With HSE06, we obtain for a Br₆GeRbSb(112̄0) slab (space group No. 149) (3.6 Å film) a theoretical minimum direct energy gap of 2.963 eV.
With HSE06, we obtain for a nickel dopant on a silver site (Ni(Ag)) in tetragonal AgInSe₂ (1 in 8) (remark: doubtful: it includes the strain energy of another functional's geometry) a ΔE_sub of -0.1 eV.
With r2SCAN, we obtain for an antimony dopant on a vanadium site (Sb(V)) in L12 Ir₃V (1 in 8) a density of states N(E) averaged over approximately E_F ± 0.4 eV of 0.561 states/eV per atom.
Calculations on a (001) film of MgV5Ru6 (about 13 Å thick ({110} on the underlying cubic axes)) with PBEsol yield a density of states N(E) averaged over approximately E_F ± 0.2 eV of 0.913 states/eV per atom.
With HSE06, we obtain for a neutral gallium vacancy defect (Vac(Ga)) (site 2 of 7) in AsGa₇P₃Sb₃ (space group No. 1) (42-atom cell) (remark: doubtful) a net spin magnetic moment per cell of 1 μB.
Calculations on C₆GeSi₅ (space group No. 8) with rVV10 yield a density of states N(E) averaged over approximately E_F ± 0.4 eV of 0.087 states/eV per atom.
Calculations on neutral antisite lead on the potassium sublattice (Pb(K)) in CuK₂N₆O₁₂Pb (space group No. 69) (44-atom cell, from the pure elements) with r2SCAN yield an energy of formation of 2.6 eV.
Calculations on an antimony dopant on a bismuth site (Sb(Bi)) (11-fold site) in a sheet of BiCu (1 in 16) with r2SCAN yield a length of lattice vector a of 4.240 Å, a unit-cell edge length b of 5.112 Å, a vertical distance between the top and bottom atoms of 4.988 Å, a mean distance between the dopant and its 11 nearest neighbours of 3.102 Å and a relative change in area per atom of -0.328 %.
With r²SCAN+D3(BJ)-ATM, we obtain for F substituting for O in SrCa2TeO6 (space group R-3) (1 in 18) a net spin magnetic moment per cell of 1 μB and a maximum site-projected spin moment of 0.149 μB.
With PET-MAD-S 1.6 (machine-learned potential), we obtain for neutral antisite indium on the silver sublattice (In(Ag)) (10-fold site) in Ag₂Au₃In₄ (space group No. 156) (36-atom cell, from the pure elements) an energy of formation of -0.7 eV.
Calculations on a neutral palladium vacancy defect (Vac(Pd)) in CuHf₄Pd (space group No. 123) (54-atom cell, from the pure elements) with HSE06 (remark: doubtful: it includes the strain energy of another functional's geometry) yield an energy of formation of 2.4 eV.
Calculations on Mg substituting for In in a sheet of InGaSeTe (1 in 9) with PET-OMat-S (machine-learned potential) yield a ΔE_sub of -0.1 eV.
With r2SCAN, we obtain for a CuGe₂Sc₂(010) slab (space group No. 12) (8.1 Å film) a ⟨d_NN⟩ of 2.546 Å, a film thickness measured between the outermost atomic centers of 6.529 Å and a smallest interatomic separation of 2.350 Å.
Calculations on B₃Si₂Ti₅ (space group No. 12) with HSE06 yield a theoretical band-gap energy of 0.0 eV.
With MS0, we obtain for an ordered Mg₀.₆Zn₀.₄(100) slab (space group No. 71) (4.4 Å film) (remark: doubtful: it includes the strain energy of another functional's geometry) a surface energy γ of 0.9 J/m2.
With HLE16, we obtain for F₆LiRbRh (space group No. 149) a maximum site-projected spin moment of 0.713 μB.